First-principles data

Within r2SCAN meta-GGA, YMg₅Pd₆ (#65) is found to have a modulus of elasticity in shear of 24 GPa and a modulus of elasticity in tension of 66 GPa. The (102) surface of famatinite-type In3GaAs4 (I-42m) was studied in r2SCAN meta-GGA (remark: on (102), next to As and In), where its energy barrier for dissociating gaseous H₂ on the surface (r²SCAN) equals 0.934 eV, its r2SCAN dissociative adsorption energy of H₂ (adjacent fragments) equals 0.12 eV and its r2SCAN transition-state energy for H₂ dissociation equals 0.93 eV. Within r2SCAN meta-GGA, the dilute limit of Bi doping in MnP-type palladium monosilicide is found to have a bismuth heat of solution of 1.84 eV, an E_sol(Bi) at the solubility limit of 1.84 eV and a volume change per Bi solute atom of 14.3 Å^3. HgMnCl4 (R-3m) was studied in HSE06 hybrid DFT, where its computed lowest direct bandgap equals 3.39 eV and its computed band gap in the presence of spin-orbit coupling equals 3.39 eV. Within the study of doping limits (r²SCAN, against HSE06's band edges), Sm₂MgS₄ (#227) is found to have an n-type doping limit below the CBM of -0.79 eV, a VBM-referenced Fermi energy at the hole-doping limit of 0.95 eV and a lower of the n-type and p-type doping limits of -0.79 eV. ordered In₁.₅Al₀.₅O₃ (#148) was studied in r2SCAN meta-GGA, where its hole polaron level above the VBM equals 1.03 eV and its self-trapping energy EST of a hole equals 0.357 eV. Within r²SCANh, TaCd₈GaSn₄Ge₂P₁₆ (#82) (no spin) is found to have a computed electronic band gap of 1.4 eV. Within G₀W₀@HSE06, Ag2ZnGeTe4 (I-4) (start: HSE06) is found to have a lowest direct QP gap from one-shot GW starting from HSE06 of 1.16 eV and an excess of the smallest direct quasiparticle bandgap over the fundamental one in one-shot GW from HSE06 of 0.00 eV. AgIn₂SbTe₂ (#119) was studied in r2SCAN meta-GGA, where its density equals 5.73 g/cc, its energy relative to competing phases equals 9 meV per atom and its cohesive energy of the solid equals 2.78 eV/atom. aluminum selenide (#9) was studied in HSE06 hybrid DFT, where its computed electronic band gap equals 2.9 eV. As measured, it has a band gap of 3.1 eV (α, monoclinic). a (0 1 0)-oriented TlHo₃Te₂ surface (#71) was studied in r²SCAN+rVV10, where its E_vac − EF equals 3.6 eV. Pb3(BO3)2 (C2/m) was studied in G₀W₀@r²SCAN (with r²SCAN's spin-orbit coupling added), where its computed minimum direct band gap (G0W0+SOC) equals 4.52 eV and its computed ΔEg (direct minus fundamental, SOC-corrected G0W0) equals 0.17 eV.